DFT results

Compound; Functional; Result
Ge in Si(001) under +4% strain exposed to Sb at Δμ_Sb = −0.2 eV; our DFT code (LDA); "surface free energy γ_s 0.618 J m-2; clearing threshold in Δμ -0.956 eV; average surface stress 0.444 N/m; distance in chemical potential to a phase boundary 0.70 eV; E_seg -0.0581 eV"
Bi in Ge(001) in the presence of Sb (Δμ = −0.42 eV); VASP (PBE); "surface free energy γ_s 0.612 J m-2; clearing threshold in Δμ -0.635 eV; distance in chemical potential to a phase boundary 0.22 eV; E_seg -1.47 eV"